DFT-r2SCAN predicts that Ag₄SO₄Te [P2₁3] has a ⟨q_Bader⟩(Ag) of 0.43 e, a ⟨q_Bader⟩(Te) of -0.16 e, a ⟨q_Bader⟩(S) of 4.03 e and a ⟨q_Bader⟩(O) of -1.40 e.
DFT-r2SCAN predicts that AlCu₄La [Cmmm] has a ⟨q_Bader⟩(La) of 1.43 e, a ⟨q_Bader⟩(Cu) of -0.62 e and a ⟨q_Bader⟩(Al) of 1.04 e.
r2SCAN+rVV10 predicts that C₉H₁₆O₄ [P1̄] has a ⟨q_Bader⟩(C) of 0.30 e, a ⟨q_Bader⟩(H) of 0.14 e and a ⟨q_Bader⟩(O) of -1.25 e.
DFT-r2SCAN gives HfZnGe2 [P4/nmm] a ⟨q_Bader⟩(Hf) of 1.54 e, a ⟨q_Bader⟩(Zn) of 0.06 e and a ⟨q_Bader⟩(Ge) of -0.80 e.
DFT-r2SCAN gives MnAu [P4/mmm] a ⟨q_Bader⟩(Mn) of 0.97 e and a ⟨q_Bader⟩(Au) of -0.97 e.
DFT-r2SCAN predicts that Ti2ON2 [P1] has a ⟨q_Bader⟩(Ti) of 2.16 e, a ⟨q_Bader⟩(O) of -1.29 e and a ⟨q_Bader⟩(N) of -1.52 e.
r2SCAN+U+rVV10 predicts that CuSeO4·5H2O [P-1] has a ⟨q_Bader⟩(Cu) of 1.37 e, a ⟨q_Bader⟩(H) of 0.64 e, a ⟨q_Bader⟩(Se) of 2.96 e and a ⟨q_Bader⟩(O) of -1.20 e.
r2SCAN+U predicts that cubic perovskite MnLaO₃ has a ⟨q_Bader⟩(La) of 2.17 e, a ⟨q_Bader⟩(Mn) of 1.80 e and a ⟨q_Bader⟩(O) of -1.32 e.
r2SCAN+rVV10 predicts that Sr₈AsP₃Cl₄ [R3̄m] has a ⟨q_Bader⟩(Sr) of 1.46 e, a ⟨q_Bader⟩(As) of -2.00 e, a ⟨q_Bader⟩(P) of -2.03 e and a ⟨q_Bader⟩(Cl) of -0.90 e.
r2SCAN+U gives VCaP₄O₁₂ [C2/c] a ⟨q_Bader⟩(Ca) of 1.68 e, a ⟨q_Bader⟩(V) of 1.62 e, a ⟨q_Bader⟩(P) of 3.89 e and a ⟨q_Bader⟩(O) of -1.57 e.
r2SCAN+rVV10 predicts that Na3Bi [P-3c1] has a ⟨q_Bader⟩(Na) of 0.77 e and a ⟨q_Bader⟩(Bi) of -2.31 e.
r2SCAN+rVV10 gives Ba2AlTiTe5 [Cmc21] a ⟨q_Bader⟩(Ba) of 1.40 e, a ⟨q_Bader⟩(Al) of 1.98 e, a ⟨q_Bader⟩(Ti) of 1.46 e and a ⟨q_Bader⟩(Te) of -1.25 e.